We ran rev-vdW-DF2 on the reaction TiCpCl3(g) + 15/2 [AlH(CH3)2]2(g) → Al3Ti(s) + AlCp(g) + 10 Al(CH3)3(g) + AlCl3(g) + 15/2 H2(g) (remark: this method missed its lab check, putting depositions too far uphill) and found that its electronic energy change of the reaction, ΔE is 5.80 eV, its Gibbs reaction energy at 200 °C, all gases at 1 bar each is -2.21 eV, its Gibbs reaction energy at 300 °C, all gases at 1 bar each is -3.73 eV and its Gibbs reaction energy at 400 °C, all gases at 1 bar each is -5.25 eV.
When the reaction Ru(Me-amd)2(CO)2(g) + 6 AlH3(N(CH3)3)(g) → RuAl6(s) + 6 N(CH3)3(g) + 2 CH3CHNCH3(g) + CH3NCH2(g) + 2 CO(g) + 7 H2(g) + NH3(g) (Me-amd: N,N'-dimethylacetamidinate) is calculated with RPBE//rev-vdW-DF2 (remark: this method missed its lab check, putting depositions too far uphill), the electronic energy change of the reaction, ΔE is -2.33 eV, the Gibbs reaction energy at 200 °C, all gases at 1 bar each is -10.07 eV, the Gibbs reaction energy at 300 °C, all gases at 1 bar each is -11.60 eV and the Gibbs reaction energy at 400 °C, all gases at 1 bar each is -13.14 eV.
We ran optB88-vdW//rev-vdW-DF2 on the reaction RhCl(PF3)2(g) + 1/2 H2O2(g) → Rh(s) + 2 PF3(g) + 1/2 O2(g) + HCl(g) (remark: this method missed its lab check, putting depositions too far uphill) and found that its electronic energy change of the reaction, ΔE is 0.62 eV, its Gibbs reaction energy at 200 °C, all gases at 1 bar each is -0.92 eV, its Gibbs reaction energy at 300 °C, all gases at 1 bar each is -1.20 eV and its Gibbs reaction energy at 400 °C, all gases at 1 bar each is -1.47 eV.
We ran optB88-vdW//rev-vdW-DF2 on the reaction Co(EtCp)2(g) + 2 SiH4(g) → CoSi2(s) + 2 cyclo[C(CHCH3)CHCHCHCH](g) + 5 H2(g) (remark: this method missed its lab check, putting depositions too far uphill) and found that its electronic energy change of the reaction, ΔE is 0.47 eV, its Gibbs reaction energy at 200 °C, all gases at 1 bar each is -2.31 eV, its Gibbs reaction energy at 300 °C, all gases at 1 bar each is -2.81 eV and its Gibbs reaction energy at 400 °C, all gases at 1 bar each is -3.31 eV.
When the reaction 0.04255 W(s) + WO2Cl2(g) → 0.03191 W17O47(s) + 1/2 WOCl4(g) is calculated with r2SCAN+rVV10//rev-vdW-DF2 (remark: this method missed its lab check, putting depositions too far uphill), the electronic energy change of the reaction, ΔE is -1.06 eV, the Gibbs reaction energy at 200 °C, all gases at 1 bar each is -0.49 eV, the Gibbs reaction energy at 300 °C, all gases at 1 bar each is -0.38 eV and the Gibbs reaction energy at 400 °C, all gases at 1 bar each is -0.27 eV.
We ran optB88-vdW//rev-vdW-DF2 on the reaction Ru(MeCp)2(g) + 32/3 H2(g) → Ru(s) + 19/6 C2H4(g) + 17/3 CH4(g) (remark: this method missed its lab check, putting depositions too far uphill) and found that its electronic energy change of the reaction, ΔE is -5.55 eV, its Gibbs reaction energy at 200 °C, all gases at 1 bar each is -3.27 eV, its Gibbs reaction energy at 300 °C, all gases at 1 bar each is -3.11 eV and its Gibbs reaction energy at 400 °C, all gases at 1 bar each is -2.91 eV.
When the reaction Mo((CH3)3CN)2Cl2(g) + CH3CH(CH3)OH(g) → Mo(s) + 2 CH3C(CH2)CH3(g) + CH3C(CH3)O(g) + H2(g) + N2(g) + 2 HCl(g) is calculated with rev-vdW-DF2 (remark: this method missed its lab check, putting depositions too far uphill), the electronic energy change of the reaction, ΔE is 3.67 eV, the Gibbs reaction energy at 200 °C, all gases at 1 bar each is -0.53 eV, the Gibbs reaction energy at 300 °C, all gases at 1 bar each is -1.27 eV and the Gibbs reaction energy at 400 °C, all gases at 1 bar each is -2.01 eV.
When the reaction TiCl4(g) + SiCl4(g) + 4 H2(g) → TiSi(s) + 8 HCl(g) is calculated with r2SCAN+rVV10//rev-vdW-DF2 (remark: this method missed its lab check, putting depositions too far uphill), the electronic energy change of the reaction, ΔE is 6.54 eV, the Gibbs reaction energy at 200 °C, all gases at 1 bar each is 5.08 eV, the Gibbs reaction energy at 300 °C, all gases at 1 bar each is 4.77 eV and the Gibbs reaction energy at 400 °C, all gases at 1 bar each is 4.47 eV.
When the reaction 1/3 Al(C2H5)3(g) + IrCl(CO)3(g) → Ir(s) + 1/3 AlCl3(g) + 1/2 C2H4(g) + 1/2 C2H6(g) + 3 CO(g) is calculated with rev-vdW-DF2 (remark: this method missed its lab check, putting depositions too far uphill), the electronic energy change of the reaction, ΔE is 1.00 eV, the Gibbs reaction energy at 200 °C, all gases at 1 bar each is -1.08 eV, the Gibbs reaction energy at 300 °C, all gases at 1 bar each is -1.48 eV and the Gibbs reaction energy at 400 °C, all gases at 1 bar each is -1.86 eV.
We ran optB88-vdW//rev-vdW-DF2 on the reaction Sc(Me-amd)Cp2(g) + 23/4 [AlH(CH3)2]2(g) → Al3Sc(s) + 12/5 AlCp(g) + 61/10 Al(CH3)3(g) + 2 HCN(g) + 59/10 H2(g) + 47/10 CH4(g) (Me-amd: N,N'-dimethylacetamidinate) (remark: this method missed its lab check, putting depositions too far uphill) and found that its electronic energy change of the reaction, ΔE is 9.52 eV, its Gibbs reaction energy at 200 °C, all gases at 1 bar each is -0.38 eV, its Gibbs reaction energy at 300 °C, all gases at 1 bar each is -2.26 eV and its Gibbs reaction energy at 400 °C, all gases at 1 bar each is -4.12 eV.
When the reaction CoH(PF3)4(g) + SiH4(g) → CoSi(s) + 4 PF3(g) + 5/2 H2(g) is calculated with r2SCAN+rVV10//rev-vdW-DF2 (remark: this method missed its lab check, putting depositions too far uphill), the electronic energy change of the reaction, ΔE is 1.65 eV, the Gibbs reaction energy at 200 °C, all gases at 1 bar each is -1.77 eV, the Gibbs reaction energy at 300 °C, all gases at 1 bar each is -2.41 eV and the Gibbs reaction energy at 400 °C, all gases at 1 bar each is -3.04 eV.
We ran optB88-vdW//rev-vdW-DF2 on the reaction Rh(C2H4)2Cp(g) + 3/2 SiH2Cl2(g) → RhSi(s) + CpH(g) + 1/2 SiCl2(g) + 2 C2H4(g) + 2 HCl(g) (remark: this method missed its lab check, putting depositions too far uphill) and found that its electronic energy change of the reaction, ΔE is 0.96 eV, its Gibbs reaction energy at 200 °C, all gases at 1 bar each is -1.21 eV, its Gibbs reaction energy at 300 °C, all gases at 1 bar each is -1.64 eV and its Gibbs reaction energy at 400 °C, all gases at 1 bar each is -2.06 eV.
When the reaction 3/2 MoSi2(s) + MoO2Cl2(g) → 1/2 Mo5Si3(s) + SiO2(s) + 1/2 SiCl4(g) is calculated with rev-vdW-DF2 (remark: this method missed its lab check, putting depositions too far uphill), the electronic energy change of the reaction, ΔE is -4.23 eV, the Gibbs reaction energy at 200 °C, all gases at 1 bar each is -3.56 eV, the Gibbs reaction energy at 300 °C, all gases at 1 bar each is -3.43 eV and the Gibbs reaction energy at 400 °C, all gases at 1 bar each is -3.30 eV.
We ran r2SCAN+rVV10//rev-vdW-DF2 on the reaction 2 RuH2(PF3)4(g) + 3 SiH4(g) → Ru2Si3(s) + 8 PF3(g) + 8 H2(g) (remark: this method missed its lab check, putting depositions too far uphill) and found that its electronic energy change of the reaction, ΔE is 2.70 eV, its Gibbs reaction energy at 200 °C, all gases at 1 bar each is -5.17 eV, its Gibbs reaction energy at 300 °C, all gases at 1 bar each is -6.65 eV and its Gibbs reaction energy at 400 °C, all gases at 1 bar each is -8.12 eV.
When the reaction Rh(C2H4)2Cp(g) + 3/2 Al(CH3)2Cl(g) → RhAl(s) + 1/2 AlCl3(g) + CpH(g) + 2 C2H4(g) + 3/2 C2H2(g) + 5/2 H2(g) is calculated with r2SCAN+rVV10//rev-vdW-DF2 (remark: this method missed its lab check, putting depositions too far uphill), the electronic energy change of the reaction, ΔE is 3.63 eV, the Gibbs reaction energy at 200 °C, all gases at 1 bar each is 0.06 eV, the Gibbs reaction energy at 300 °C, all gases at 1 bar each is -0.56 eV and the Gibbs reaction energy at 400 °C, all gases at 1 bar each is -1.17 eV.
When the reaction Mo((CH3)3CN)2(N(CH3)2)2(g) + 2 SiH2I2(g) → MoSi2(s) + (CH3)3CNH2(g) + CH3C(CH2)CH3(g) + 2 CH3NCH2(g) + 1/2 H2(g) + 1/2 N2(g) + 4 HI(g) is calculated with RPBE//rev-vdW-DF2 (remark: this method missed its lab check, putting depositions too far uphill), the electronic energy change of the reaction, ΔE is 2.51 eV, the Gibbs reaction energy at 200 °C, all gases at 1 bar each is -1.94 eV, the Gibbs reaction energy at 300 °C, all gases at 1 bar each is -2.76 eV and the Gibbs reaction energy at 400 °C, all gases at 1 bar each is -3.58 eV.